Computed values

Task: estimate the LDA result for Pd3Ti3SiGe2 [P-62m, No. 189] (remark: doubtful: it includes the strain energy of another functional's geometry).
Answer: mixing enthalpy with respect to P-62m TiPdGe and P-62m TiPdSi -12.78 meV atom⁻¹